First-principles data

With r2SCAN, we obtain for orthorhombic TiZn₄ in Imma a shear modulus of 49.2 GPa, a Young's modulus of 128 GPa, a Poisson ratio of 0.30, a density of 7.05 g/cm³, a hydrostatic bulk modulus of 107 GPa and a universal anisotropy index of 0.60.

With r2SCAN, we obtain for tetragonal Sr₆MgAg in I4/mmm a shear modulus of 9.5 GPa, a Young's modulus of 23.7 GPa, a Poisson ratio of 0.25, a density of 3.07 g/cm³, a hydrostatic bulk modulus of 15.8 GPa and a universal anisotropy index of 0.33.

Calculations on tetragonal InAsO₄ in I4₁/a with r2SCAN yield a shear modulus of 57.7 GPa, a Young's modulus of 155 GPa, a Poisson ratio of 0.34, a density of 6.45 g/cm³, a hydrostatic bulk modulus of 152 GPa and a universal anisotropy index of 0.71.

With r2SCAN, we obtain for tetragonal LaCo₂GeSi in I4mm a shear modulus of 70.5 GPa, a Young's modulus of 173 GPa, a Poisson ratio of 0.23, a density of 7.08 g/cm³, a hydrostatic bulk modulus of 106 GPa and a universal anisotropy index of 0.57.

With r2SCAN, we obtain for BaCu2F6 in P21/m a shear modulus of 20.6 GPa, a Young's modulus of 54.4 GPa, a Poisson ratio of 0.32, a density of 4.75 g/cm³, a hydrostatic bulk modulus of 49.5 GPa and a universal anisotropy index of 0.64.

With r2SCAN, we obtain for orthorhombic Cr₂FeC₂ in Cmcm a shear modulus of 125 GPa, a Young's modulus of 311 GPa, a Poisson ratio of 0.24, a density of 6.78 g/cm³, a hydrostatic bulk modulus of 191 GPa and a universal anisotropy index of 0.71.

Calculations on BaSrCaFeO6 in F-43m with r²SCAN+U yield a shear modulus of 55.1 GPa, a Young's modulus of 143 GPa, a Poisson ratio of 0.30, a density of 5.11 g/cm³, a hydrostatic bulk modulus of 120 GPa and a universal anisotropy index of 0.71.

Calculations on orthorhombic AgScGeS₃ in Cmcm with r2SCAN yield a shear modulus of 24.1 GPa, a Young's modulus of 61.9 GPa, a Poisson ratio of 0.28, a density of 4.22 g/cm³, a hydrostatic bulk modulus of 41.4 GPa and a universal anisotropy index of 1.9.